Within LAK, NbSnTe3Se in Pm is found to have a density of states within about 0.4 eV of the Fermi level of 0.365 states/eV per atom.
Hf4Ti4Al15Ga in Cm (far pair) was studied in DFT (r2SCAN), where its density of states within about 0.4 eV of the Fermi level equals 0.368 states/eV per atom and its interaction energy of the pair (negative for attraction) equals -0.011 eV.
A neutral In vacancy (next to 3 N) in In5N2PAs2 in Imm2 (30-atom cell) was studied in hybrid DFT (HSE06), where its density of states within about 0.4 eV of the Fermi level equals 0.269 states/eV per atom.
Within optB86b-vdW, a neutral Ca vacancy in Ca3ZnAl3Ge2 in P-62m (27-atom cell) is found to have a density of states within about 0.4 eV of the Fermi level of 0.280 states/eV per atom.
Within AM05, a neutral Sn-on-Pt antisite (12-fold site) in Pt5AlSn in P4/mmm (28-atom cell) is found to have a density of states within about 0.4 eV of the Fermi level of 0.269 states/eV per atom.
Nb1 P1 Rh1 in No. 62 was studied in hybrid DFT (HSE06), where its density of states within about 0.4 eV of the Fermi level equals 0.449 states/eV per atom.
Within hybrid DFT (HSE06), Ag2 Cu5 Ni1 in No. 47 is found to have a density of states within about 0.4 eV of the Fermi level of 0.258 states/eV per atom.
Within DFT (r2SCAN), the neutral V_Pt defect (5-fold site) in Al4 Mn1 Pt3 Y2 in No. 115 (30 atoms per supercell) is found to have a density of states within about 0.4 eV of the Fermi level of 0.570 states/eV per atom, a spin polarisation near the Fermi level of -3.08 %, a net spin moment of the cell of 9.916 μB and a largest spin moment on one atom of 3.764 μB.
Within MGGAC, the Sr_Ba defect (next to 3 O) in Ba6 Ir1 O2 in No. 12 (site fraction 1/18) is found to have a density of states within about 0.4 eV of the Fermi level of 0.664 states/eV per atom.
Hf2Fe2Zn in P4/mbm was studied in N12, where its density of states within about 0.4 eV of the Fermi level equals 1.105 states/eV per atom, its spin polarisation near the Fermi level equals -13.21 % and its largest spin moment on one atom equals 1.085 μB.
Ag13 In2 in No. 2 was studied in hybrid DFT (HSE06), where its density of states within about 0.4 eV of the Fermi level equals 0.239 states/eV per atom.
The Na_Nb defect in N5 Nb4 in No. 87 (dopant: Na, 6.25%) was studied in r²SCAN-L, where its density of states within about 0.4 eV of the Fermi level equals 0.203 states/eV per atom.
Within HSE12s, As3 P1 Sc8 Te3 in No. 166 is found to have a density of states within about 0.4 eV of the Fermi level of 0.434 states/eV per atom.
Within BLYP, Ga1 Mg2 in No. 194 is found to have a density of states within about 0.4 eV of the Fermi level of 0.412 states/eV per atom.
Within DFT (LDA), Si5C in P2/m is found to have a density of states within about 0.4 eV of the Fermi level of 0.105 states/eV per atom.
Within DFT-PBEsol, the neutral C_i defect in Rh3 Zn1 in No. 194 (24 atoms per supercell) is found to have a density of states within about 0.4 eV of the Fermi level of 1.033 states/eV per atom.
Fe5 Ni1 Pt2 in No. 55 was studied in HISS, where its density of states within about 0.4 eV of the Fermi level equals 0.264 states/eV per atom, its spin polarisation near the Fermi level equals -40.02 % and its largest spin moment on one atom equals 3.343 μB.
Within DFT (r2SCAN), the As_Sn defect (12-fold site) in Mn3 Se2 Sn2 in No. 166 (site fraction 1/8) is found to have a density of states within about 0.4 eV of the Fermi level of 0.578 states/eV per atom, a spin polarisation near the Fermi level of -0.71 %, a net spin moment of the cell of 31.71 μB and a largest spin moment on one atom of 2.869 μB.
Co2 Pt1 in No. 164 was studied in DFT (LDA), where its density of states within about 0.4 eV of the Fermi level equals 1.028 states/eV per atom, its spin polarisation near the Fermi level equals -50.88 % and its largest spin moment on one atom equals 1.738 μB.
Within r²SCAN+rVV10, the Ni_Rh defect in Co1 La6 Rh1 in No. 148 (site fraction 1/4) (remark: doubtful: this method may have relaxed the cell to another structure than the given one) is found to have a density of states within about 0.4 eV of the Fermi level of 1.041 states/eV per atom.
Within DFT (LDA), Co3 Zn1 in No. 187 is found to have a density of states within about 0.4 eV of the Fermi level of 1.109 states/eV per atom, a spin polarisation near the Fermi level of -7.81 % and a largest spin moment on one atom of 1.379 μB.
The neutral V_Pd defect (next to 10 Cu and 2 Pd) in Cu5 Pd3 in No. 65 (32 atoms per supercell) was studied in DFT-PBEsol, where its density of states within about 0.4 eV of the Fermi level equals 0.516 states/eV per atom.
Mn-site vanadium in As1 Cr1 Mn1 in No. 129 (site fraction 1/8) was studied in hybrid DFT (HSE06), where its density of states within about 0.4 eV of the Fermi level equals 0.085 states/eV per atom, its spin polarisation near the Fermi level equals -15.34 %, its net spin moment of the cell equals 1.999 μB and its largest spin moment on one atom equals 4.423 μB.
Within r²SCAN+rVV10, the Zr_Ti defect (site 2 of 3) in Al2 N3 Ti5 in No. 166 (site fraction 1/20) is found to have a density of states within about 0.4 eV of the Fermi level of 0.434 states/eV per atom.